First-principles data

With the Bethe-Salpeter equation (on r²SCAN's bands), we obtain for Cl7Y3 (P3m1) a BSE binding energy of the lowest singlet exciton of 1.376 eV, an energy of the first bright exciton relative to the lowest singlet exciton of 0.000 meV, a total oscillator strength of the first bright excitonic transition of 0.17 per nm³, a lowest bright exciton oscillator strength for optimally polarised light of 0.3 per nm³ and an energy of the lowest singlet exciton relative to the lowest triplet of 540.8 meV.

With the Bethe-Salpeter equation (on r²SCAN's bands), we obtain for GeSiS4 (I-4) a BSE binding energy of the lowest singlet exciton of 0.492 eV, an energy of the first bright exciton relative to the lowest singlet exciton of 0.000 meV, a total oscillator strength of the first bright excitonic transition of 0.36 per nm³, a lowest bright exciton oscillator strength for optimally polarised light of 0.5 per nm³ and an energy of the lowest singlet exciton relative to the lowest triplet of 220.3 meV.

Calculations on Br2CdH6N2 (Cmm2) with the Bethe-Salpeter equation (on r²SCAN's bands) yield a BSE binding energy of the lowest singlet exciton of 0.472 eV, an energy of the first bright exciton relative to the lowest singlet exciton of 105 meV, a total oscillator strength of the first bright excitonic transition of 0.72 per nm³, a lowest bright exciton oscillator strength for optimally polarised light of 2.2 per nm³ and an energy of the lowest singlet exciton relative to the lowest triplet of 294.0 meV.

With the Bethe-Salpeter equation (on r²SCAN's bands), we obtain for P2S6Ti (R3) a BSE binding energy of the lowest singlet exciton of 0.357 eV, an energy of the first bright exciton relative to the lowest singlet exciton of 40 meV, a total oscillator strength of the first bright excitonic transition of 1.61 per nm³, a lowest bright exciton oscillator strength for optimally polarised light of 2.4 per nm³ and an energy of the lowest singlet exciton relative to the lowest triplet of 98.2 meV.

With the Bethe-Salpeter equation (on r²SCAN's bands), we obtain for O4PbU (R-3m) a BSE binding energy of the lowest singlet exciton of 0.350 eV and an energy of the lowest singlet exciton relative to the lowest triplet of 21.5 meV.

Calculations on SnClF (Pnma) with the Bethe-Salpeter equation (on r²SCAN's bands) yield a BSE binding energy of the lowest singlet exciton of 0.442 eV, an energy of the first bright exciton relative to the lowest singlet exciton of 0.000 meV, a total oscillator strength of the first bright excitonic transition of 0.49 per nm³, a lowest bright exciton oscillator strength for optimally polarised light of 1.5 per nm³ and an energy of the lowest singlet exciton relative to the lowest triplet of 583.3 meV.

Calculations on C2N7Na5 (I4/mmm) with the Bethe-Salpeter equation (on r²SCAN's bands) yield a BSE binding energy of the lowest singlet exciton of 1.639 eV, an energy of the first bright exciton relative to the lowest singlet exciton of 1018 meV, a total oscillator strength of the first bright excitonic transition of 1.63 per nm³, a lowest bright exciton oscillator strength for optimally polarised light of 2.4 per nm³ and an energy of the lowest singlet exciton relative to the lowest triplet of 1117.6 meV.

Calculations on ClHSr (P4/nmm) with the Bethe-Salpeter equation (on r²SCAN's bands) yield a BSE binding energy of the lowest singlet exciton of 0.537 eV, an energy of the first bright exciton relative to the lowest singlet exciton of 0.000 meV, a total oscillator strength of the first bright excitonic transition of 0.83 per nm³ and an energy of the lowest singlet exciton relative to the lowest triplet of 407.8 meV.